{"compound": "cubic AlCoIrTi", "space_group": "F4̄3m, #216", "system": "4 GPa", "method": "DFT-HSE06", "total magnetic moment per atom [μB per atom]": 0.2}
{"compound": "tetragonal At₂CsFr", "space_group": "P4/mmm, #123", "system": "(001) biaxial strain, ε = -1.6%", "method": "r2SCAN+rVV10+SOC", "strain energy [meV per atom]": 2.128, "mean in-plane normal stress in the tension-positive convention [GPa]": -0.421}
{"compound": "trigonal AsITe", "space_group": "P3m1, #156", "method": "PET-MAD-S 1.6+D3(BJ) (machine-learned potential)", "stiffness matrix element C44 [GPa]": 10.93, "ν (Hill average)": 0.240}
{"compound": "monoclinic AlGe₂Hf₂", "space_group": "C2/m, #12", "method": "PET-OMAD-S (machine-learned potential)", "largest normal-mode wavenumber at the simulation cell's Brillouin-zone center [cm^-1]": 382.5}
{"compound": "HfTi2InB", "space_group": "P4/mmm", "method": "AM05", "ΔEf [eV/atom]": -0.4}
{"compound": "O1-nickel dioxide", "space_group": "P3̄m1, #164", "system": "+2.4% shear deformation between [11̄00] and [0001]", "method": "MACE-MPA-0+D3(BJ) (machine-learned potential)", "remark": "doubtful: it relaxed to a cell whose proportions differ from the given one's by over 8%", "lowest optical phonon frequency at Γ (imaginary shown as negative) [cm^-1]": 434.1}
{"compound": "orthorhombic N₅Nb₃", "space_group": "Cmcm, #63", "method": "DFT-r2SCAN", "cell volume per atom [Å3/atom]": 13}
{"compound": "monoclinic Mg₂PSb₃Si₂", "space_group": "C2, #5", "method": "DFT (LDA)", "electron effective mass m* [mₑ]": 0.23}
{"compound": "cubic AgBa₂Sb", "space_group": "Fm3̄m, #225", "method": "DFT-PBEsol", "ΔEf [eV/atom]": -0.7}
{"compound": "tetragonal Ag₂Au", "space_group": "I4/mmm, #139", "system": "(001) biaxial strain, ε = +3%", "method": "DFT-HSE06", "lowest optical phonon frequency at Γ (imaginary shown as negative) [cm^-1]": 82.84}
{"compound": "monoclinic AuGaMgSe₃", "space_group": "Cm, #8", "system": "fixed MgAgGaSe₃ cell", "method": "DFT-HSE06", "computed E_gap [eV]": 0.6}
{"compound": "orthorhombic BaCaS₄Sr₂", "space_group": "Cmmm, #65", "method": "DFT (LDA)", "reciprocal of the direction-averaged inverse hole effective mass [mₑ]": 0.515, "ΔH_mix relative to Sr₃CaS₄ (Cmmm) and Ba₃CaS₄ (Cmmm) [meV per atom]": -4.331}